Within DFT-r2SCAN, Ca4MgAu (F-43m) is found to have a zz component of the Au electric-field-gradient tensor in its principal axis system of 16.7 ×10²¹ V/m² and an electric field gradient asymmetry η at the gold nucleus of 0.00. Within DFT-r2SCAN, CaPt6CuB2 (P6/mmm) is found to have a zz component of the B electric-field-gradient tensor in its principal axis system of -0.18 ×10²¹ V/m². Within DFT-r2SCAN, YAu2Ga (P63/mmc) is found to have a zz component of the Au electric-field-gradient tensor in its principal axis system of -2.25 ×10²¹ V/m², an electric field gradient asymmetry η at the gold nucleus of 0.00, a magnitude of the Au quadrupole coupling constant of 29.8 MHz and a highest pure quadrupole resonance frequency of gold of 14.9 MHz. Within DFT-r2SCAN, Pt4AuZn5 (P4/mmm) is found to have a zz component of the Au electric-field-gradient tensor in its principal axis system of 10.9 ×10²¹ V/m², an electric field gradient asymmetry η at the gold nucleus of 0.00, a magnitude of the Au quadrupole coupling constant of 144 MHz and a highest pure quadrupole resonance frequency of gold of 72.0 MHz. Within r2SCAN+rVV10, Ba2Ni2Rh (R-3m) is found to have a zz component of the Ba electric-field-gradient tensor in its principal axis system of -2.77 ×10²¹ V/m², an electric field gradient asymmetry η at the barium nucleus of 0.00, a magnitude of the Ba quadrupole coupling constant of 15.8 MHz and a highest pure quadrupole resonance frequency of barium of 7.90 MHz. Ni15IrZn4 (P4/mmm) was studied in DFT-r2SCAN, where its zz component of the Ir electric-field-gradient tensor in its principal axis system equals -2.90 ×10²¹ V/m², its electric field gradient asymmetry η at the iridium nucleus equals 0.00, its magnitude of the Ir quadrupole coupling constant equals 57.3 MHz and its highest pure quadrupole resonance frequency of iridium equals 28.6 MHz. Y2Pt2Ga3 (C2/m) was studied in DFT-r2SCAN, where its zz component of the Pt electric-field-gradient tensor in its principal axis system equals 7.97 ×10²¹ V/m² and its electric field gradient asymmetry η at the platinum nucleus equals 0.51. AuSbI4 (C2/c) was studied in r2SCAN+rVV10, where its zz component of the Au electric-field-gradient tensor in its principal axis system equals -38.1 ×10²¹ V/m², its electric field gradient asymmetry η at the gold nucleus equals 0.05, its magnitude of the Au quadrupole coupling constant equals 504 MHz and its highest pure quadrupole resonance frequency of gold equals 252 MHz. Within DFT-r2SCAN, Pd6PtAg5 (Immm) is found to have a zz component of the Pt electric-field-gradient tensor in its principal axis system of -4.85 ×10²¹ V/m² and an electric field gradient asymmetry η at the platinum nucleus of 0.86. MgIrTaO6 (P42nm) was studied in DFT-r2SCAN, where its zz component of the Ir electric-field-gradient tensor in its principal axis system equals 26.3 ×10²¹ V/m² and its electric field gradient asymmetry η at the iridium nucleus equals 0.23. Within DFT-r2SCAN, SrLa2Ru (R3m) is found to have a zz component of the Sr electric-field-gradient tensor in its principal axis system of 2.47 ×10²¹ V/m², an electric field gradient asymmetry η at the strontium nucleus of 0.00, a magnitude of the Sr quadrupole coupling constant of 18.2 MHz, a highest pure quadrupole resonance frequency of strontium of 3.04 MHz, a zz component of the Ru electric-field-gradient tensor in its principal axis system of -3.64 ×10²¹ V/m² and an electric field gradient asymmetry η at the ruthenium nucleus of 0.00. LaPt4B (P6/mmm) was studied in DFT-r2SCAN, where its zz component of the B electric-field-gradient tensor in its principal axis system equals -0.32 ×10²¹ V/m², its magnitude of the B quadrupole coupling constant equals 0.312 MHz and its highest pure quadrupole resonance frequency of boron equals 0.156 MHz. Within DFT-r2SCAN, ordered Hg0.5Zn0.5S (P-4m2) is found to have a zz component of the Hg electric-field-gradient tensor in its principal axis system of -9.23 ×10²¹ V/m², an electric field gradient asymmetry η at the mercury nucleus of 0.00, a magnitude of the Hg quadrupole coupling constant of 86.3 MHz and a highest pure quadrupole resonance frequency of mercury of 43.2 MHz. L12-ordered CuAu3 was studied in DFT-r2SCAN, where its zz component of the Au electric-field-gradient tensor in its principal axis system equals -5.63 ×10²¹ V/m², its electric field gradient asymmetry η at the gold nucleus equals 0.00, its magnitude of the Au quadrupole coupling constant equals 74.5 MHz and its highest pure quadrupole resonance frequency of gold equals 37.2 MHz. HfIr2 (C2/m) was studied in DFT-r2SCAN, where its zz component of the Hf electric-field-gradient tensor in its principal axis system equals 7.95 ×10²¹ V/m², its electric field gradient asymmetry η at the hafnium nucleus equals 0.47, its magnitude of the Hf quadrupole coupling constant equals 648 MHz and its highest pure quadrupole resonance frequency of hafnium equals 136 MHz. Within DFT-r2SCAN, Cu3Au2Zn6 (Imm2) is found to have a zz component of the Au electric-field-gradient tensor in its principal axis system of -16.0 ×10²¹ V/m², an electric field gradient asymmetry η at the gold nucleus of 0.41, a magnitude of the Au quadrupole coupling constant of 212 MHz and a highest pure quadrupole resonance frequency of gold of 109 MHz. Within DFT-r2SCAN, Rb3Au2I (I4/mmm) is found to have a zz component of the Au electric-field-gradient tensor in its principal axis system of 0.22 ×10²¹ V/m², an electric field gradient asymmetry η at the gold nucleus of 0.00, a magnitude of the Au quadrupole coupling constant of 2.94 MHz and a highest pure quadrupole resonance frequency of gold of 1.47 MHz. HfPd7Au4 (P-1) was studied in DFT-r2SCAN, where its zz component of the Hf electric-field-gradient tensor in its principal axis system equals 7.30 ×10²¹ V/m², its electric field gradient asymmetry η at the hafnium nucleus equals 0.16, its magnitude of the Hf quadrupole coupling constant equals 595 MHz and its highest pure quadrupole resonance frequency of hafnium equals 127 MHz. C14H16AuS6 (P-1) was studied in r2SCAN+rVV10, where its zz component of the Au electric-field-gradient tensor in its principal axis system equals 14.0 ×10²¹ V/m², its electric field gradient asymmetry η at the gold nucleus equals 0.74, its magnitude of the Au quadrupole coupling constant equals 185 MHz and its highest pure quadrupole resonance frequency of gold equals 101 MHz. La2Au3Zn6 (P-62m) was studied in DFT-r2SCAN, where its zz component of the Au electric-field-gradient tensor in its principal axis system equals 29.3 ×10²¹ V/m² and its electric field gradient asymmetry η at the gold nucleus equals 0.11.